Computed values

Task: estimate the PBEsol + dilute-defect thermodynamics with r²SCAN vibrations result for the v_Si defect in Nb1 Si2 (space group P6_222) (remark: the same calculation in r2SCAN missed its lab check on diffusion in compounds).
Answer: log10 of the equilibrium concentration per lattice site at 400 °C (stoichiometric crystal) -17.9, log10 of the equilibrium concentration per lattice site at 400 °C (0.2 at.% excess Nb) -11.1 and log10 of the equilibrium concentration per lattice site at 400 °C (0.2 at.% excess Si) -24.5

Task: estimate the RPBE + dilute-defect thermodynamics with r²SCAN vibrations result for Al vacancy in Al2Ti (space group Cmmm) (site of multiplicity 2 and symmetry mmm, lowest such form found, with the a axis shorter than b) (remark: the same calculation in r2SCAN missed its lab check on diffusion in compounds).
Answer: log10 of the equilibrium concentration per lattice site at 400 °C (stoichiometric crystal) -11.8, log10 of the equilibrium concentration per lattice site at 400 °C (0.2 at.% excess Al) -13.5 and log10 of the equilibrium concentration per lattice site at 400 °C (0.2 at.% excess Ti) -10.1

Task: estimate the RPBE + dilute-defect thermodynamics with r²SCAN vibrations result for the v_Si defect in Pd1 Si1 (space group Pnma) (remark: the same calculation in r2SCAN missed its lab check on diffusion in compounds).
Answer: log10 of the equilibrium concentration per lattice site at 400 °C (stoichiometric crystal) -6.0, log10 of the equilibrium concentration per lattice site at 400 °C (0.2 at.% excess Pd) -2.4 and log10 of the equilibrium concentration per lattice site at 400 °C (0.2 at.% excess Si) -8.7

Task: estimate the RPBE + dilute-defect thermodynamics with r²SCAN vibrations result for the Al_Rh defect in Al1 Rh1 (space group Pm-3m) (remark: not checked against measurements).
Answer: log10 of the equilibrium concentration per lattice site at 400 °C (stoichiometric crystal) -20.5, log10 of the equilibrium concentration per lattice site at 400 °C (0.2 at.% excess Al) -11.0 and log10 of the equilibrium concentration per lattice site at 400 °C (0.2 at.% excess Rh) -29.9

Task: estimate the r²SCAN + dilute-defect thermodynamics with r²SCAN vibrations result for Zr_Al–Al_i complex in Al1 Zr3 (space group Pm-3m) (most stable configuration found) (remark: not checked against measurements).
Answer: log10 of the equilibrium concentration per lattice site at 400 °C (stoichiometric crystal) -26.3, log10 of the equilibrium concentration per lattice site at 400 °C (0.2 at.% excess Al) -27.1 and log10 of the equilibrium concentration per lattice site at 400 °C (0.2 at.% excess Zr) -25.6

Q: What does RPBE + dilute-defect thermodynamics with r²SCAN vibrations give for Re on Al's site in Re2Al (space group I4/mmm) (remark: not checked against measurements)?
A: The log10 of the equilibrium concentration per lattice site at 400 °C (stoichiometric crystal) is -9.5, the log10 of the equilibrium concentration per lattice site at 400 °C (0.2 at.% excess Al) is -16.3 and the log10 of the equilibrium concentration per lattice site at 400 °C (0.2 at.% excess Re) is -2.7.

Task: estimate the RPBE + dilute-defect thermodynamics with r²SCAN vibrations result for the Al_i defect in Al1 Sc1 (space group Pm-3m) (Al-Al split interstitial at an Al site, axis close to ⟨-111⟩) (remark: not checked against measurements).
Answer: log10 of the equilibrium concentration per lattice site at 400 °C (stoichiometric crystal) -19.4, log10 of the equilibrium concentration per lattice site at 400 °C (0.2 at.% excess Al) -17.9 and log10 of the equilibrium concentration per lattice site at 400 °C (0.2 at.% excess Sc) -20.6

Task: estimate the PBEsol + dilute-defect thermodynamics with r²SCAN vibrations result for the Si_i defect in Si3 W5 (space group I4/mcm) (most stable open-site configuration found, dumbbells excluded) (remark: not checked against measurements).
Answer: log10 of the equilibrium concentration per lattice site at 400 °C (stoichiometric crystal) -34.9, log10 of the equilibrium concentration per lattice site at 400 °C (0.2 at.% excess Si) -31.2 and log10 of the equilibrium concentration per lattice site at 400 °C (0.2 at.% excess W) -36.8

Q: What does PBEsol + dilute-defect thermodynamics with r²SCAN vibrations give for the Sc_i defect in Al2 Sc1 (space group Fd-3m) (near-⟨1-10⟩ Sc-Sc split interstitial on the Sc site) (remark: not checked against measurements)?
A: The log10 of the equilibrium concentration per lattice site at 400 °C (stoichiometric crystal) is -33.3, the log10 of the equilibrium concentration per lattice site at 400 °C (0.2 at.% excess Al) is -37.9 and the log10 of the equilibrium concentration per lattice site at 400 °C (0.2 at.% excess Sc) is -28.7.

Q: What does RPBE + dilute-defect thermodynamics with r²SCAN vibrations give for the Lu_i defect in Al3 Lu1 (space group Pm-3m) (most stable open-site configuration found, dumbbells excluded) (remark: not checked against measurements)?
A: The log10 of the equilibrium concentration per lattice site at 400 °C (stoichiometric crystal) is -19.7, the log10 of the equilibrium concentration per lattice site at 400 °C (0.2 at.% excess Al) is -25.0 and the log10 of the equilibrium concentration per lattice site at 400 °C (0.2 at.% excess Lu) is -12.7.

Q: What does r²SCAN + dilute-defect thermodynamics with r²SCAN vibrations give for the Ti_i defect in Si2 Ti1 (space group Fddd) (Ti–Si split dumbbell centred on a Si lattice site, lowest-energy orientation found, with a the shortest and c the longest lattice parameter) (remark: not checked against measurements)?
A: The log10 of the equilibrium concentration per lattice site at 400 °C (stoichiometric crystal) is -26.8, the log10 of the equilibrium concentration per lattice site at 400 °C (0.2 at.% excess Si) is -38.7 and the log10 of the equilibrium concentration per lattice site at 400 °C (0.2 at.% excess Ti) is -17.6.

Q: What does RPBE + dilute-defect thermodynamics with r²SCAN vibrations give for the Ca_i defect in Al2 Ca1 (space group Fd-3m) (most stable open-site configuration found, dumbbells excluded) (remark: not checked against measurements)?
A: The log10 of the equilibrium concentration per lattice site at 400 °C (stoichiometric crystal) is -31.0, the log10 of the equilibrium concentration per lattice site at 400 °C (0.2 at.% excess Al) is -34.8 and the log10 of the equilibrium concentration per lattice site at 400 °C (0.2 at.% excess Ca) is -26.2.

Task: estimate the RPBE + dilute-defect thermodynamics with r²SCAN vibrations result for Al_Cu–Cu_i complex in Al1 Cu3 (space group Pmmn) (lowest in energy among such arrangements found, b axis longer than a) (remark: not checked against measurements).
Answer: log10 of the equilibrium concentration per lattice site at 400 °C (stoichiometric crystal) -18.3, log10 of the equilibrium concentration per lattice site at 400 °C (0.2 at.% excess Al) -18.1 and log10 of the equilibrium concentration per lattice site at 400 °C (0.2 at.% excess Cu) -18.4